DFT results

According to r²SCAN+rVV10, neutral interstitial nitrogen (Nᵢ) in CrTi₂NbN₄ (R3m) (32-atom cell) (remark: doubtful) has a net spin magnetisation per cell of 9.71 μ_B. At the DFT-r2SCAN level, Nb substituting for Ba in Ba2BiTaO6 (R-3) (1 in 6) shows a net spin magnetisation per cell of 1 μ_B and a highest spin moment of any atom of 0.144 μ_B. According to DFT-PBEsol, a neutral strontium-on-cesium antisite defect (Sr_Cs) (14-fold site) in Cs₂Sr₂AsSb (P4mm) (24-atom cell) (remark: doubtful) has a net spin magnetisation per cell of 0.099 μ_B and a highest spin moment of any atom of 0.010 μ_B. According to r²SCAN+rVV10, I substituting for Se (site 1 of 3) in Rb2Sb2SSe3 (P1) (1 in 12) has a net spin magnetisation per cell of 1 μ_B and a highest spin moment of any atom of 0.297 μ_B. According to DFT-PBEsol, a silicon-for-lithium substitution (Si_Li) in rhombohedral LN (R3c) (1 in 8) (remark: doubtful: the moment doesn't fit the electron count, so bands are partly filled on this k-mesh) has a net spin magnetisation per cell of 1.547 μ_B and a highest spin moment of any atom of 0.135 μ_B. According to DFT (LDA), Sr substituting for Rb (next to 3 Bi and 6 K) in Rb2K4SbBi (P-6m2) (12.5% Sr) (remark: doubtful) has a net spin magnetisation per cell of 0.000 μ_B and a highest spin moment of any atom of 0.000 μ_B. At the BEEF-vdW level, a chromium-for-aluminum substitution (Cr_Al) in 3R-copper(I) aluminate (1 in 16) shows a net spin magnetisation per cell of 3 μ_B and a highest spin moment of any atom of 2.802 μ_B. At the DFT (LDA) level, a neutral Mn vacancy in CaMn2Bi2 (P-3m1) (30-atom cell) (remark: doubtful: the moment doesn't fit the electron count, so bands are partly filled on this k-mesh) shows a net spin magnetisation per cell of 4.799 μ_B and a highest spin moment of any atom of 4.494 μ_B. According to PBEsol+SOC, a copper-for-magnesium substitution (Cu_Mg) in wolframite-type magnesium tungsten oxide (25% Cu) has a net spin magnetisation per cell of 0.996 μ_B, a highest spin moment of any atom of 0.611 μ_B and a highest atom-resolved orbital moment m_L in absolute value of 0.119 μ_B. At the PBEsol+D3 level, a barium-for-lanthanum substitution (Ba_La) in SrLa₂O₄ (Cmcm) (25% Ba) shows a net spin magnetisation per cell of 1 μ_B. According to DFT-r2SCAN, the neutral cesium vacancy (V_Cs) (site 1 of 2) in Cs₂AcLaS₄ (P2/m) (32-atom cell) has a net spin magnetisation per cell of 0.994 μ_B and a highest spin moment of any atom of 0.084 μ_B. According to DFT-r2SCAN, a tin-for-manganese substitution (Sn_Mn) in MnFe₂Al (I4/mmm) (1 in 8) (remark: doubtful: the moment doesn't fit the electron count, so bands are partly filled on this k-mesh) has a net spin magnetisation per cell of 3.402 μ_B and a highest spin moment of any atom of 2.864 μ_B. At the HSE06+D3(BJ) level, an iron-for-technetium substitution (Fe_Tc) in technetium(III) chloride (TcCl₃) (R3̄m) (1 in 6) (remark: doubtful) shows a net spin magnetisation per cell of 1 μ_B. According to BLYP, a neutral H interstitial in TlCdSbBr6 (P312) (27-atom cell) has a net spin magnetisation per cell of 1 μ_B and a highest spin moment of any atom of 0.698 μ_B. According to DFT-PBEsol, the neutral indium vacancy (V_In) in CaInO₂Cl (C2/m) (30-atom cell) has a net spin magnetisation per cell of 3 μ_B and a highest spin moment of any atom of 0.706 μ_B. At the DFT-r2SCAN level, a palladium-for-silicon substitution (Pd_Si) (site 1 of 4) in 8H-carborundum (3.12% Pd) (remark: doubtful: the moment doesn't fit the electron count, so bands are partly filled on this k-mesh) shows a net spin magnetisation per cell of 0.875 μ_B and a highest spin moment of any atom of 0.266 μ_B.